DFT results

At the HSE level, a (100) surface slab of Ga₂Ta₄C (with a thickness of about 7 Å, orientation given in the ordered crystal's own axes) shows a DOS within ~0.2 eV of EF of 0.422 states/eV per atom.